LaTbS3 (Pnma)
functional: r²SCAN
electron density of states mass: 0.46 m_e
effective density of conduction states at 300 K: 7.9e+18 per cm³
distance to the next conduction band: 0.48 eV
hole mass: 1.0 m_e
hole density of states mass: 2.3 m_e
effective density of valence states at 300 K: 8.9e+19 per cm³

AgUI6 (P-31m)
functional: r²SCAN+rVV10
electron density of states mass: 4.0 m_e
effective density of conduction states at 300 K: 2e+20 per cm³
distance to the next conduction band of its spin: 0.01 eV
hole mass: 2.0 m_e
hole density of states mass: 3.7 m_e
effective density of valence states at 300 K: 1.8e+20 per cm³

ordered BaTe0.5Se0.5 (R3m)
functional: r²SCAN+rVV10
electron density of states mass: 1.2 m_e
effective density of conduction states at 300 K: 3.3e+19 per cm³
distance to the next conduction band: 1.59 eV
hole mass: 0.66 m_e
hole density of states mass: 0.93 m_e
effective density of valence states at 300 K: 2.2e+19 per cm³

C9H17CoN6 (P-1)
functional: r²SCAN+rVV10
electron density of states mass: 7.9 m_e
effective density of conduction states at 300 K: 5.5e+20 per cm³
distance to the next conduction band: 0.01 eV
hole mass: 6.7 m_e
hole density of states mass: 9.1 m_e
effective density of valence states at 300 K: 6.9e+20 per cm³

CaCoF5 (C2/c)
functional: r²SCAN+U
electron density of states mass: 25 m_e
effective density of conduction states at 300 K: 3.1e+21 per cm³
distance to the next conduction band of its spin: 0.00 eV
hole mass: 4.7 m_e
hole density of states mass: 11 m_e
effective density of valence states at 300 K: 9.4e+20 per cm³

ZnMnSiO5 (P-1)
functional: r²SCAN+U
electron density of states mass: 7.9 m_e
effective density of conduction states at 300 K: 5.6e+20 per cm³
distance to the next conduction band of its spin: 0.04 eV
hole mass: 4.3 m_e
hole density of states mass: 3.4 m_e
effective density of valence states at 300 K: 1.5e+20 per cm³

CH2N4 (P1)
functional: r²SCAN+rVV10
electron density of states mass: 2.2 m_e
effective density of conduction states at 300 K: 8.4e+19 per cm³
distance to the next conduction band: 1.64 eV
hole mass: 6.6 m_e
hole density of states mass: 16 m_e
effective density of valence states at 300 K: 1.6e+21 per cm³

FrCeTe2 (R-3m)
functional: r²SCAN+rVV10
electron density of states mass: 21 m_e
effective density of conduction states at 300 K: 2.3e+21 per cm³
distance to the next conduction band of its spin: 0.00 eV
hole density of states mass: 26 m_e
effective density of valence states at 300 K: 3.3e+21 per cm³
distance to the next valence band of its spin: 0.82 eV

Li2SbBS4 (Pmn2_1)
functional: r²SCAN
electron density of states mass: 0.54 m_e
effective density of conduction states at 300 K: 1e+19 per cm³
distance to the next conduction band: 0.44 eV
hole mass: 0.35 m_e
hole density of states mass: 2.2 m_e
effective density of valence states at 300 K: 8.2e+19 per cm³

K2PdRh2O6 (C2/m)
functional: r²SCAN
electron density of states mass: 9.1 m_e
effective density of conduction states at 300 K: 6.9e+20 per cm³
distance to the next conduction band: 0.00 eV
hole mass: 8.8 m_e
hole density of states mass: 17 m_e
effective density of valence states at 300 K: 1.8e+21 per cm³

Cu2ZnGeSe2S2 (Fmm2)
functional: r²SCAN
electron density of states mass: 0.12 m_e
effective density of conduction states at 300 K: 1e+18 per cm³
distance to the next conduction band: 1.45 eV
hole mass: 0.54 m_e
hole density of states mass: 0.95 m_e
effective density of valence states at 300 K: 2.3e+19 per cm³

PbMgCdCl6 (P-31c)
functional: r²SCAN+rVV10
electron density of states mass: 3.1 m_e
effective density of conduction states at 300 K: 1.4e+20 per cm³
distance to the next conduction band: 0.00 eV
hole mass: 1.2 m_e
hole density of states mass: 2.0 m_e
effective density of valence states at 300 K: 6.9e+19 per cm³

Na3ScCr2Te6 (C2/m)
functional: r²SCAN+rVV10
electron density of states mass: 6.6 m_e
effective density of conduction states at 300 K: 4.3e+20 per cm³
distance to the next conduction band of its spin: 0.00 eV
hole mass: 0.61 m_e
hole density of states mass: 1.4 m_e
effective density of valence states at 300 K: 4e+19 per cm³

BaSrGa4O8 (P-31m)
functional: r²SCAN
electron density of states mass: 0.36 m_e
effective density of conduction states at 300 K: 5.5e+18 per cm³
distance to the next conduction band: 2.15 eV
hole mass: 5.9 m_e
hole density of states mass: 13 m_e
effective density of valence states at 300 K: 1.1e+21 per cm³

C14H6CaCuN2O8 (P2_1/c)
functional: r²SCAN+rVV10
electron density of states mass: 11 m_e
effective density of conduction states at 300 K: 9.3e+20 per cm³
distance to the next conduction band of its spin: 0.00 eV
distance to the conduction bottom of the other spin: 0.29 eV
hole mass: 21 m_e
hole density of states mass: 11 m_e

SrCa2VF8 (P2/m)
functional: r²SCAN+U
electron density of states mass: 0.37 m_e
effective density of conduction states at 300 K: 5.6e+18 per cm³
distance to the next conduction band of its spin: 0.70 eV
distance to the conduction bottom of the other spin: 0.19 eV
hole mass: 6.8 m_e
hole density of states mass: 7.7 m_e

Mg2B24C (P-4n2)
functional: r²SCAN
electron density of states mass: 0.72 m_e
effective density of conduction states at 300 K: 1.5e+19 per cm³
distance to the next conduction band: 0.00 eV
hole mass: 0.89 m_e
hole density of states mass: 1.6 m_e
effective density of valence states at 300 K: 5.3e+19 per cm³

Rb2MnO3 (Cmcm)
functional: r²SCAN+U
electron density of states mass: 6.8 m_e
effective density of conduction states at 300 K: 4.5e+20 per cm³
distance to the next conduction band of its spin: 1.25 eV
hole mass: 2.8 m_e
hole density of states mass: 8.1 m_e
effective density of valence states at 300 K: 5.8e+20 per cm³

RbCaUCl6 (P-31c)
functional: r²SCAN+U
electron density of states mass: 8.5 m_e
effective density of conduction states at 300 K: 6.3e+20 per cm³
distance to the next conduction band of its spin: 0.00 eV
distance to the conduction bottom of the other spin: 0.52 eV
hole density of states mass: 37 m_e
effective density of valence states at 300 K: 5.6e+21 per cm³

V2(PO4)3 (P-1)
functional: r²SCAN+U
electron density of states mass: 8.3 m_e
effective density of conduction states at 300 K: 5.9e+20 per cm³
distance to the next conduction band of its spin: 0.00 eV
distance to the conduction bottom of the other spin: 0.09 eV
hole mass: 27 m_e
hole density of states mass: 9.9 m_e

Rb3Fe2Se4 (Pnma)
functional: r²SCAN+rVV10
electron density of states mass: 5.4 m_e
effective density of conduction states at 300 K: 3.2e+20 per cm³
distance to the next conduction band of its spin: 0.00 eV
hole mass: 32 m_e
hole density of states mass: 12 m_e
effective density of valence states at 300 K: 1e+21 per cm³

Pr2GeBrCl (P3m1)
functional: r²SCAN+rVV10
electron density of states mass: 0.96 m_e
effective density of conduction states at 300 K: 2.4e+19 per cm³
distance to the next conduction band: 2.37 eV
hole mass: 1.1 m_e
hole density of states mass: 2.4 m_e
effective density of valence states at 300 K: 9.5e+19 per cm³

BaGeF4 (P4/nmm)
functional: r²SCAN+rVV10
electron density of states mass: 1.8 m_e
effective density of conduction states at 300 K: 6e+19 per cm³
distance to the next conduction band: 0.00 eV
hole mass: 2.5 m_e
hole density of states mass: 6.6 m_e
effective density of valence states at 300 K: 4.3e+20 per cm³

Cs3SmSb2O6 (P-3m1)
functional: r²SCAN
electron density of states mass: 4.6 m_e
effective density of conduction states at 300 K: 2.5e+20 per cm³
distance to the next conduction band: 0.00 eV
hole mass: 1.3 m_e
hole density of states mass: 1.2 m_e
effective density of valence states at 300 K: 3.4e+19 per cm³